Relaxed structures from a DFT study of Cu substituting for Si at the coincidence interface of Si-terminated CoSi2(111) with Ru(0001)

They can include metastable forms and reference structures, such as a clean host or a free molecule. Learned potentials proposed many of the starting structures, and made any amorphous part.

A periodic cell (Co35CuRu52Si69), relaxed in r2SCAN with the first 34 atoms held:
157
Lattice="9.3964 3.255 0 -7.5171 6.51 0 5.6379 -1.085 23.7908" pbc="T T T"
Ru 3.912 2.855 18.976
Ru 2.38 4.944 18.976
Ru 4.955 5.226 18.976
Ru 8.289 0.727 19.127
Ru 1.214 2.445 19.085
Ru 6.659 3.095 19.085
Ru 12.126 3.571 19.127
Ru 7.745 5.472 19.127
Ru 3.374 7.486 19.085
Ru 5.478 0.576 19.239
Ru -0.377 4.727 19.239
Ru 6.146 7.722 19.239
Ru 9.387 3.257 19.702
Si 7.393 1.989 21.032
Si 11.482 2.164 21.032
Si -1.889 5.427 21.043
Si 9.285 5.617 21.032
Si 3.792 1.95 21.06
Si 1.656 5.5 21.06
Si 5.798 5.575 21.06
Co 3.749 4.342 21.362
Co 9.461 1.158 21.522
Co 7.531 4.242 21.522
Co 11.167 4.371 21.522
Co 5.596 1.034 21.928
Co -0.04 4.396 21.928
Co 5.69 7.596 21.928
Si 1.897 3.27 22.482
Si 5.603 3.274 22.482
Si 9.387 3.257 22.494
Si 3.747 6.482 22.482
Si 7.528 0.05 22.628
Si 13.093 3.25 22.628
Si 7.539 6.47 22.628
Si -1.889 5.428 0.127
Si 3.77 2.187 0.173
Si 1.871 5.404 0.175
Si 5.607 5.44 0.174
Si -0.014 2.174 0.365
Si -5.646 5.432 0.366
Si -0.008 8.68 0.365
Co -3.724 4.331 0.975
Co 3.749 4.342 0.966
Co -0.024 4.387 0.975
Co -1.922 7.564 0.976
Co 1.908 1.115 1.079
Co 7.464 4.362 1.079
Co 1.874 7.55 1.078
Si 5.596 3.233 1.792
Si -1.875 3.279 1.816
Si 1.864 3.297 1.791
Si 9.386 3.257 1.819
Si -3.756 6.486 1.814
Si -0.037 6.513 1.816
Si 3.785 6.495 1.79
Si -3.765 4.343 3.31
Si -0.011 4.349 3.31
Si 3.749 4.343 3.297
Si -1.892 7.596 3.31
Si 1.874 1.093 3.364
Si 7.502 4.347 3.364
Si 1.869 7.593 3.363
Co -1.893 3.265 4.107
Co 1.875 3.269 4.085
Co 5.616 3.257 4.088
Co 9.386 3.258 4.102
Co -3.763 6.513 4.105
Co -0.015 6.508 4.106
Co 3.754 6.501 4.085
Si -0.009 2.179 4.841
Si 7.499 2.169 4.84
Si 3.753 8.675 4.839
Si 3.747 2.173 4.884
Si -1.89 5.428 4.877
Si 1.87 5.427 4.884
Si 5.626 5.425 4.884
Si -1.922 3.265 6.402
Si 1.89 3.262 6.386
Si 5.612 3.28 6.388
Si 9.385 3.26 6.387
Si -3.75 6.542 6.401
Si 0.001 6.485 6.402
Si 3.738 6.494 6.386
Co -0.007 2.217 7.131
Co 7.464 2.155 7.13
Co -1.891 5.429 7.142
Co 3.784 8.659 7.129
Co 3.776 2.208 7.216
Co 1.883 5.387 7.215
Co 5.583 5.438 7.217
Si 1.872 1.085 7.848
Si 7.505 4.346 7.848
Si 1.865 7.595 7.846
Si 5.604 1.043 8.055
Si 3.747 4.343 8.069
Si -0.039 4.383 8.054
Si 5.675 7.6 8.054
Si -0.012 2.222 9.379
Si 7.462 2.152 9.378
Si 3.787 8.661 9.377
Si 3.749 2.214 9.5
Cu -1.893 5.428 9.518
Si 1.899 5.41 9.497
Si 5.589 5.413 9.499
Co 1.836 1.054 10.079
Co 7.549 4.337 10.08
Co 1.852 7.646 10.075
Co 5.548 1.14 10.48
Co 0.073 4.385 10.479
Co 5.617 7.505 10.481
Co 3.745 4.345 10.64
Si 3.614 -0.036 10.914
Si 1.74 3.065 10.948
Si 5.855 3.245 10.946
Si 9.383 3.258 10.949
Si 7.604 6.422 10.914
Si 0.023 6.647 10.916
Si 3.638 6.722 10.947
Ru -1.891 5.43 12.208
Ru 1.338 0.959 12.767
Ru 7.88 3.95 12.767
Ru 2.02 8.118 12.766
Ru 4.111 1.183 12.899
Ru 6.732 1.433 12.868
Ru -0.266 3.214 12.867
Ru 0.829 5.604 12.9
Ru 6.301 6.237 12.9
Ru 4.775 8.381 12.868
Ru 2.544 3.458 13.03
Ru 5.115 3.745 13.029
Ru 3.582 5.826 13.029
Ru 2.742 0.244 14.923
Ru 1.114 2.45 14.943
Ru 6.702 3.005 14.942
Ru 9.386 3.256 14.879
Ru 7.8 5.519 14.924
Ru 0.704 7.26 14.923
Ru 3.428 7.569 14.941
Ru 5.506 0.457 14.957
Ru 3.922 2.691 15.027
Ru -0.493 4.761 14.959
Ru 2.234 5.016 15.028
Ru 5.089 5.317 15.028
Ru 6.233 7.807 14.957
Ru 9.507 1.719 17.042
Ru 2.415 3.375 16.964
Ru 5.251 3.672 16.964
Ru 7.991 3.921 17.04
Ru 10.657 4.131 17.043
Ru 3.577 5.982 16.965
Ru 4.072 1.115 17.056
Ru 6.793 1.423 17.08
Ru -0.305 3.166 17.08
Ru -1.89 5.428 17.118
Ru 0.792 5.675 17.056
Ru 6.379 6.237 17.055
Ru 4.754 8.441 17.08

A periodic cell (Co35CuRu52Si69), relaxed in r2SCAN with the first 34 atoms held:
157
Lattice="9.3964 3.255 0 -7.5171 6.51 0 5.6379 -1.085 23.7908" pbc="T T T"
Ru 3.912 2.855 18.976
Ru 2.38 4.944 18.976
Ru 4.955 5.226 18.976
Ru 8.289 0.727 19.127
Ru 1.214 2.445 19.085
Ru 6.659 3.095 19.085
Ru 12.126 3.571 19.127
Ru 7.745 5.472 19.127
Ru 3.374 7.486 19.085
Ru 5.478 0.576 19.239
Ru -0.377 4.727 19.239
Ru 6.146 7.722 19.239
Ru 9.387 3.257 19.702
Si 7.393 1.989 21.032
Si 11.482 2.164 21.032
Si -1.889 5.427 21.043
Si 9.285 5.617 21.032
Si 3.792 1.95 21.06
Si 1.656 5.5 21.06
Si 5.798 5.575 21.06
Co 3.749 4.342 21.362
Co 9.461 1.158 21.522
Co 7.531 4.242 21.522
Co 11.167 4.371 21.522
Co 5.596 1.034 21.928
Co -0.04 4.396 21.928
Co 5.69 7.596 21.928
Si 1.897 3.27 22.482
Si 5.603 3.274 22.482
Si 9.387 3.257 22.494
Si 3.747 6.482 22.482
Si 7.528 0.05 22.628
Si 13.093 3.25 22.628
Si 7.539 6.47 22.628
Si -1.892 5.429 0.127
Si 3.768 2.185 0.172
Si 1.867 5.404 0.174
Si 5.605 5.438 0.173
Si -0.015 2.175 0.366
Si -5.649 5.43 0.366
Si -0.01 8.68 0.366
Co -3.727 4.328 0.974
Co 3.745 4.34 0.963
Co -0.029 4.389 0.978
Co -1.924 7.565 0.977
Co 1.906 1.113 1.078
Co 7.463 4.364 1.08
Co 1.869 7.548 1.081
Si 5.594 3.235 1.79
Si -1.88 3.28 1.823
Si 1.858 3.295 1.788
Si 9.383 3.256 1.822
Si -3.758 6.484 1.814
Si -0.042 6.513 1.827
Si 3.781 6.493 1.79
Si -3.771 4.337 3.309
Si 3.742 4.342 3.292
Si -0.022 4.353 3.314
Si -1.895 7.597 3.311
Si 1.871 1.09 3.362
Si 7.5 4.354 3.366
Si 1.858 7.593 3.367
Co -1.9 3.271 4.123
Co 1.863 3.272 4.077
Co 5.613 3.263 4.082
Co 9.378 3.259 4.106
Co -3.76 6.503 4.102
Co -0.025 6.509 4.127
Co 3.746 6.497 4.083
Si -0.014 2.18 4.845
Si 7.49 2.177 4.849
Si 3.748 8.672 4.826
Si 3.74 2.174 4.853
Si -1.896 5.429 4.907
Si 1.862 5.422 4.89
Si 5.616 5.426 4.894
Si -1.939 3.275 6.413
Si 1.871 3.259 6.376
Si 5.601 3.291 6.385
Si 9.38 3.264 6.39
Si -3.741 6.52 6.395
Si -0.012 6.485 6.422
Si 3.724 6.479 6.38
Co -0.04 2.222 7.139
Co 3.756 2.185 7.118
Co 7.452 2.154 7.142
Co 3.79 8.651 7.104
Co -1.888 5.433 7.239
Co 1.881 5.379 7.229
Co 5.564 5.442 7.237
Si 1.877 1.099 7.833
Si 1.863 7.594 7.82
Si 7.479 4.342 7.854
Si -0.005 4.375 8.034
Si 5.66 7.584 8.018
Si 5.551 1.095 8.083
Si 3.735 4.289 8.12
Si 3.861 8.662 9.339
Si 7.439 2.127 9.39
Si -0.093 2.254 9.381
Si -1.862 5.424 9.497
Si 1.904 5.466 9.51
Si 5.559 5.453 9.525
Cu 3.756 2.249 9.556
Co 1.645 0.999 10.048
Co 1.918 7.742 10.036
Co 7.471 4.307 10.094
Co 5.64 0.936 10.533
Co 0.008 4.459 10.493
Co 5.745 7.612 10.482
Co 3.719 4.499 10.689
Si 3.5 0.085 10.919
Si 1.752 3.05 10.884
Si 5.71 3.152 10.861
Si 9.305 3.275 11.033
Si 7.613 6.367 10.962
Si 0.185 6.722 10.99
Si 3.692 6.813 10.975
Ru -1.887 5.416 12.365
Ru 2.013 8.093 12.749
Ru 1.349 0.96 12.759
Ru 7.853 3.964 12.794
Ru 4.132 1.2 12.889
Ru 6.729 1.447 12.889
Ru -0.245 3.212 12.873
Ru 0.846 5.574 12.927
Ru 6.293 6.235 12.908
Ru 4.782 8.388 12.854
Ru 2.532 3.463 12.999
Ru 5.131 3.739 13
Ru 3.586 5.83 13.032
Ru 2.751 0.247 14.914
Ru 1.124 2.45 14.94
Ru 9.388 3.255 14.879
Ru 7.803 5.524 14.928
Ru 0.707 7.258 14.925
Ru 3.436 7.575 14.939
Ru 5.508 0.455 14.956
Ru 3.922 2.708 15.011
Ru 6.697 3.006 14.951
Ru -0.493 4.757 14.963
Ru 2.249 5.007 15.034
Ru 5.087 5.306 15.027
Ru 6.231 7.809 14.951
Ru 9.509 1.719 17.04
Ru 2.419 3.371 16.966
Ru 5.25 3.671 16.965
Ru 7.994 3.921 17.042
Ru 10.662 4.133 17.038
Ru 3.58 5.986 16.966
Ru 4.073 1.122 17.05
Ru 6.793 1.422 17.082
Ru -0.3 3.164 17.081
Ru -1.891 5.427 17.123
Ru 0.796 5.673 17.056
Ru 6.377 6.237 17.055
Ru 4.755 8.442 17.082

A periodic cell (Co35CuRu52Si69), relaxed in r2SCAN with the first 34 atoms held:
157
Lattice="9.3964 3.255 0 -7.5171 6.51 0 5.6379 -1.085 23.7908" pbc="T T T"
Ru 3.912 2.855 18.976
Ru 2.38 4.944 18.976
Ru 4.955 5.226 18.976
Ru 8.289 0.727 19.127
Ru 1.214 2.445 19.085
Ru 6.659 3.095 19.085
Ru 12.126 3.571 19.127
Ru 7.745 5.472 19.127
Ru 3.374 7.486 19.085
Ru 5.478 0.576 19.239
Ru -0.377 4.727 19.239
Ru 6.146 7.722 19.239
Ru 9.387 3.257 19.702
Si 7.393 1.989 21.032
Si 11.482 2.164 21.032
Si -1.889 5.427 21.043
Si 9.285 5.617 21.032
Si 3.792 1.95 21.06
Si 1.656 5.5 21.06
Si 5.798 5.575 21.06
Co 3.749 4.342 21.362
Co 9.461 1.158 21.522
Co 7.531 4.242 21.522
Co 11.167 4.371 21.522
Co 5.596 1.034 21.928
Co -0.04 4.396 21.928
Co 5.69 7.596 21.928
Si 1.897 3.27 22.482
Si 5.603 3.274 22.482
Si 9.387 3.257 22.494
Si 3.747 6.482 22.482
Si 7.528 0.05 22.628
Si 13.093 3.25 22.628
Si 7.539 6.47 22.628
Si -1.886 5.423 0.128
Si 3.773 2.18 0.174
Si 1.87 5.398 0.174
Si 5.609 5.435 0.175
Si -0.009 2.168 0.37
Si -5.641 5.423 0.367
Si -0.004 8.675 0.367
Co -3.719 4.323 0.979
Co 3.749 4.335 0.965
Co -0.021 4.38 0.982
Co -1.916 7.557 0.977
Co 1.914 1.107 1.081
Co 7.467 4.358 1.08
Co 1.875 7.542 1.078
Si 5.598 3.226 1.787
Si 9.39 3.248 1.818
Si -1.871 3.272 1.832
Si 1.866 3.288 1.798
Si -3.749 6.478 1.82
Si -0.034 6.504 1.825
Si 3.787 6.487 1.788
Si -3.752 4.33 3.316
Si -0.004 4.334 3.32
Si 3.75 4.327 3.296
Si -1.882 7.586 3.313
Si 1.887 1.077 3.368
Si 7.515 4.343 3.367
Si 1.871 7.578 3.362
Co 1.876 3.249 4.097
Co 9.396 3.247 4.097
Co -1.879 3.256 4.136
Co 5.624 3.252 4.078
Co -3.743 6.5 4.118
Co -0.011 6.49 4.124
Co 3.758 6.486 4.079
Si 7.506 2.162 4.829
Si 3.763 8.659 4.826
Si 0.001 2.161 4.872
Si 3.761 2.167 4.887
Si -1.878 5.41 4.912
Si 1.877 5.404 4.89
Si 5.63 5.415 4.887
Si -1.892 3.249 6.43
Si 1.902 3.229 6.396
Si 9.4 3.212 6.371
Si 5.634 3.28 6.375
Si 0.005 6.443 6.42
Si -3.719 6.525 6.409
Si 3.737 6.463 6.373
Co 0.007 2.133 7.143
Co 7.479 2.118 7.114
Co 3.812 8.631 7.108
Co 3.813 2.201 7.223
Co -1.878 5.409 7.244
Co 1.889 5.356 7.227
Co 5.587 5.435 7.222
Si 1.913 1.065 7.815
Si 7.494 4.322 7.83
Si 1.887 7.568 7.816
Si 5.615 1.053 8.036
Si 5.671 7.569 8.032
Si 0.004 4.34 8.061
Si 3.758 4.336 8.077
Si 7.467 2.102 9.356
Si 3.854 8.669 9.351
Si 3.759 2.201 9.514
Cu -0.053 2.369 9.484
Si -1.867 5.432 9.511
Si 1.898 5.444 9.515
Si 5.612 5.417 9.513
Co 1.83 1.057 10.026
Co 7.517 4.246 10.043
Co 1.927 7.704 10.031
Co 5.555 1.015 10.49
Co 5.738 7.578 10.479
Co 3.76 4.36 10.628
Co -0.012 4.579 10.559
Si 1.702 3.12 10.905
Si 5.849 3.185 10.94
Si 7.618 6.339 10.939
Si 3.702 6.756 10.939
Si 3.521 0.024 10.967
Si 9.391 3.276 10.986
Si 0.163 6.774 11.003
Ru -1.904 5.438 12.34
Ru 1.358 0.976 12.742
Ru 2.012 8.1 12.74
Ru 7.862 3.965 12.75
Ru 4.121 1.206 12.914
Ru 6.713 1.457 12.88
Ru -0.257 3.224 12.854
Ru 0.841 5.593 12.933
Ru 6.288 6.246 12.902
Ru 4.768 8.371 12.866
Ru 2.537 3.465 13.004
Ru 5.114 3.747 13.017
Ru 3.581 5.832 13.017
Ru 2.738 0.248 14.911
Ru 1.117 2.454 14.937
Ru 6.704 3.018 14.941
Ru 9.385 3.26 14.868
Ru 7.8 5.524 14.917
Ru 0.701 7.269 14.926
Ru 3.423 7.572 14.938
Ru 5.505 0.456 14.96
Ru 3.914 2.707 15.026
Ru -0.497 4.757 14.958
Ru 2.246 5.011 15.031
Ru 5.083 5.315 15.025
Ru 6.233 7.809 14.953
Ru 9.507 1.724 17.041
Ru 2.412 3.374 16.967
Ru 5.251 3.675 16.965
Ru 7.992 3.924 17.039
Ru 10.656 4.134 17.038
Ru 3.577 5.987 16.966
Ru 4.071 1.12 17.053
Ru 6.791 1.427 17.079
Ru -0.304 3.165 17.08
Ru -1.892 5.429 17.125
Ru 0.794 5.675 17.055
Ru 6.376 6.238 17.055
Ru 4.751 8.442 17.079

A periodic cell (Co35CuRu52Si69), relaxed in r2SCAN with the first 34 atoms held:
157
Lattice="9.3964 3.255 0 -7.5171 6.51 0 5.6379 -1.085 23.7908" pbc="T T T"
Ru 3.912 2.855 18.976
Ru 2.38 4.944 18.976
Ru 4.955 5.226 18.976
Ru 8.289 0.727 19.127
Ru 1.214 2.445 19.085
Ru 6.659 3.095 19.085
Ru 12.126 3.571 19.127
Ru 7.745 5.472 19.127
Ru 3.374 7.486 19.085
Ru 5.478 0.576 19.239
Ru -0.377 4.727 19.239
Ru 6.146 7.722 19.239
Ru 9.387 3.257 19.702
Si 7.393 1.989 21.032
Si 11.482 2.164 21.032
Si -1.889 5.427 21.043
Si 9.285 5.617 21.032
Si 3.792 1.95 21.06
Si 1.656 5.5 21.06
Si 5.798 5.575 21.06
Co 3.749 4.342 21.362
Co 9.461 1.158 21.522
Co 7.531 4.242 21.522
Co 11.167 4.371 21.522
Co 5.596 1.034 21.928
Co -0.04 4.396 21.928
Co 5.69 7.596 21.928
Si 1.897 3.27 22.482
Si 5.603 3.274 22.482
Si 9.387 3.257 22.494
Si 3.747 6.482 22.482
Si 7.528 0.05 22.628
Si 13.093 3.25 22.628
Si 7.539 6.47 22.628
Si -1.891 5.434 0.129
Si 3.768 2.192 0.174
Si 1.866 5.409 0.176
Si 5.605 5.446 0.175
Si -0.016 2.183 0.366
Si -5.648 5.44 0.367
Si -0.011 8.69 0.366
Co -3.725 4.338 0.978
Co 3.744 4.348 0.966
Co -0.027 4.395 0.982
Co -1.923 7.572 0.979
Co 1.907 1.122 1.081
Co 7.461 4.374 1.082
Co 1.869 7.558 1.079
Si 5.592 3.243 1.794
Si -1.879 3.29 1.831
Si 1.859 3.303 1.798
Si 9.382 3.267 1.821
Si -3.757 6.495 1.822
Si -0.041 6.522 1.825
Si 3.782 6.504 1.788
Si -3.766 4.361 3.316
Si -0.017 4.365 3.32
Si 3.741 4.357 3.297
Si -1.898 7.614 3.316
Si 1.87 1.11 3.367
Si 7.494 4.374 3.369
Si 1.858 7.61 3.366
Co -1.897 3.29 4.133
Co 1.868 3.285 4.095
Co 5.608 3.279 4.09
Co 9.374 3.28 4.102
Co -3.762 6.531 4.119
Co -0.026 6.523 4.121
Co 3.749 6.517 4.078
Si 7.49 2.19 4.843
Si 3.743 8.693 4.82
Si -0.014 2.198 4.856
Si 3.743 2.195 4.896
Si -1.896 5.449 4.911
Si 1.866 5.445 4.885
Si 5.617 5.448 4.894
Si -1.934 3.3 6.428
Si 1.883 3.286 6.395
Si 5.602 3.319 6.389
Si 9.355 3.296 6.386
Si -0.01 6.501 6.417
Si 3.737 6.525 6.379
Si -3.743 6.563 6.416
Co 7.444 2.174 7.131
Co 3.764 8.704 7.094
Co -0.03 2.246 7.155
Co 3.775 2.237 7.234
Co 1.892 5.419 7.214
Co -1.893 5.452 7.24
Co 5.578 5.47 7.233
Si 1.857 1.119 7.827
Si 1.862 7.63 7.828
Si 7.484 4.361 7.879
Si 5.589 1.09 8.05
Si -0.002 4.408 8.035
Si 5.618 7.63 8.008
Si 3.75 4.378 8.093
Si 3.774 8.737 9.341
Si 7.45 2.167 9.375
Si -0.107 2.297 9.426
Si 3.724 2.228 9.519
Si -1.896 5.434 9.517
Si 1.904 5.477 9.499
Si 5.606 5.485 9.539
Co 1.758 1.139 10.041
Co 1.873 7.721 10.048
Co 7.483 4.274 10.127
Co 0.048 4.556 10.448
Co 5.598 7.688 10.395
Co 5.514 1.018 10.498
Co 3.747 4.387 10.635
Cu 7.561 6.481 10.788
Si 1.695 3.152 10.927
Si 5.776 3.179 10.929
Si 3.45 0.073 10.982
Si 9.374 3.294 10.97
Si 0.111 6.752 10.979
Si 3.649 6.798 10.952
Ru -1.896 5.383 12.31
Ru 1.36 0.958 12.745
Ru 2.007 8.093 12.738
Ru -0.28 3.198 12.848
Ru 7.88 3.922 12.797
Ru 4.137 1.192 12.926
Ru 6.715 1.434 12.885
Ru 0.837 5.571 12.908
Ru 6.325 6.194 12.904
Ru 4.781 8.349 12.855
Ru 2.546 3.447 13.017
Ru 5.121 3.736 13.024
Ru 3.589 5.815 13.011
Ru 2.747 0.234 14.918
Ru 1.11 2.451 14.926
Ru 9.393 3.245 14.875
Ru -0.489 4.742 14.947
Ru 7.802 5.509 14.906
Ru 0.704 7.25 14.92
Ru 3.428 7.563 14.929
Ru 6.241 7.791 14.934
Ru 5.509 0.453 14.978
Ru 3.923 2.698 15.033
Ru 6.703 2.999 14.955
Ru 2.248 5.008 15.022
Ru 5.089 5.321 15.017
Ru 9.511 1.713 17.036
Ru 2.411 3.371 16.963
Ru 5.251 3.676 16.966
Ru 7.997 3.916 17.042
Ru 10.662 4.128 17.039
Ru 3.578 5.983 16.962
Ru 4.071 1.113 17.056
Ru 6.797 1.419 17.082
Ru -0.302 3.161 17.078
Ru -1.889 5.42 17.119
Ru 0.795 5.668 17.054
Ru 6.379 6.236 17.054
Ru 4.755 8.434 17.077

A periodic cell (Co35CuRu52Si69), relaxed in r2SCAN with the first 34 atoms held:
157
Lattice="9.3964 3.255 0 -7.5171 6.51 0 5.6379 -1.085 23.7908" pbc="T T T"
Ru 3.912 2.855 18.976
Ru 2.38 4.944 18.976
Ru 4.955 5.226 18.976
Ru 8.289 0.727 19.127
Ru 1.214 2.445 19.085
Ru 6.659 3.095 19.085
Ru 12.126 3.571 19.127
Ru 7.745 5.472 19.127
Ru 3.374 7.486 19.085
Ru 5.478 0.576 19.239
Ru -0.377 4.727 19.239
Ru 6.146 7.722 19.239
Ru 9.387 3.257 19.702
Si 7.393 1.989 21.032
Si 11.482 2.164 21.032
Si -1.889 5.427 21.043
Si 9.285 5.617 21.032
Si 3.792 1.95 21.06
Si 1.656 5.5 21.06
Si 5.798 5.575 21.06
Co 3.749 4.342 21.362
Co 9.461 1.158 21.522
Co 7.531 4.242 21.522
Co 11.167 4.371 21.522
Co 5.596 1.034 21.928
Co -0.04 4.396 21.928
Co 5.69 7.596 21.928
Si 1.897 3.27 22.482
Si 5.603 3.274 22.482
Si 9.387 3.257 22.494
Si 3.747 6.482 22.482
Si 7.528 0.05 22.628
Si 13.093 3.25 22.628
Si 7.539 6.47 22.628
Si -1.878 5.437 0.129
Si 3.78 2.196 0.175
Si 1.881 5.414 0.176
Si 5.618 5.45 0.176
Si 0.002 2.186 0.366
Si -5.632 5.444 0.368
Si 0.006 8.694 0.368
Co -3.709 4.343 0.98
Co -0.009 4.399 0.98
Co 3.76 4.355 0.968
Co -1.908 7.576 0.978
Co 1.924 1.127 1.084
Co 7.478 4.377 1.081
Co 1.887 7.563 1.081
Si 5.61 3.248 1.79
Si -1.857 3.295 1.826
Si 1.88 3.309 1.799
Si 9.402 3.272 1.826
Si -3.74 6.501 1.825
Si -0.021 6.527 1.821
Si 3.8 6.512 1.796
Si -3.732 4.37 3.32
Si 0.024 4.375 3.317
Si 3.777 4.372 3.301
Si -1.863 7.623 3.316
Si 1.91 1.12 3.373
Si 7.539 4.381 3.369
Si 1.9 7.623 3.369
Co -1.852 3.3 4.122
Co 1.909 3.296 4.096
Co 5.647 3.291 4.082
Co 9.422 3.29 4.112
Co -3.726 6.539 4.123
Co 0.015 6.534 4.115
Co 3.786 6.533 4.091
Si 7.531 2.202 4.834
Si 0.03 2.211 4.867
Si 3.786 2.207 4.897
Si -1.855 5.46 4.903
Si 1.906 5.456 4.89
Si 5.663 5.46 4.879
Si 3.787 8.705 4.857
Si -1.85 3.317 6.417
Si 1.947 3.296 6.396
Si 5.659 3.326 6.383
Si 9.446 3.309 6.398
Si 0.038 6.514 6.409
Si 3.787 6.54 6.392
Si -3.698 6.59 6.418
Co 7.517 2.19 7.114
Co 0.055 2.257 7.168
Co 3.825 2.253 7.237
Co 1.929 5.426 7.221
Co -1.851 5.477 7.225
Co 5.653 5.488 7.202
Co 3.841 8.722 7.155
Si 7.561 4.382 7.833
Si 1.919 7.637 7.827
Si 1.933 1.142 7.926
Si 5.657 1.125 8.029
Si 0.034 4.418 8.043
Si 5.696 7.624 8.028
Si 3.818 4.404 8.068
Si 7.547 2.17 9.352
Si 0.077 2.287 9.437
Si 3.867 8.761 9.398
Si 3.82 2.283 9.534
Si -1.851 5.483 9.478
Si 1.954 5.47 9.516
Si 5.703 5.456 9.483
Co 7.635 4.331 10.05
Co 1.967 7.72 10.044
Co 1.943 1.111 10.213
Co 5.635 1.06 10.474
Co -0.074 4.579 10.481
Co 5.782 7.583 10.464
Co 3.935 4.446 10.567
Cu 1.827 3.342 10.713
Si 3.683 -0.021 10.946
Si 5.952 3.239 10.949
Si 3.749 6.782 10.938
Si 9.439 3.289 10.968
Si 7.655 6.365 10.958
Si 0.206 6.788 11.001
Ru -1.904 5.438 12.37
Ru 2.002 8.09 12.738
Ru 1.305 0.927 12.835
Ru 7.875 3.95 12.751
Ru 4.076 1.192 12.9
Ru 6.71 1.453 12.874
Ru -0.255 3.205 12.877
Ru 0.841 5.547 12.908
Ru 6.28 6.221 12.896
Ru 4.765 8.364 12.862
Ru 2.494 3.4 13.004
Ru 5.091 3.729 13.004
Ru 3.576 5.798 12.996
Ru 2.733 0.226 14.927
Ru 5.495 0.452 14.949
Ru 1.113 2.44 14.948
Ru 6.689 3.001 14.941
Ru 9.366 3.234 14.889
Ru 7.791 5.511 14.918
Ru 0.698 7.248 14.919
Ru 3.417 7.549 14.93
Ru 6.226 7.796 14.943
Ru 3.899 2.699 15.019
Ru -0.508 4.753 14.952
Ru 2.244 4.982 15.006
Ru 5.075 5.299 15.013
Ru 9.502 1.705 17.036
Ru 2.411 3.37 16.97
Ru 5.245 3.669 16.963
Ru 7.982 3.915 17.04
Ru 10.649 4.119 17.049
Ru 0.794 5.667 17.045
Ru 3.572 5.973 16.959
Ru 4.07 1.118 17.052
Ru 6.788 1.418 17.078
Ru -0.31 3.162 17.077
Ru -1.896 5.424 17.121
Ru 6.37 6.23 17.052
Ru 4.75 8.429 17.079
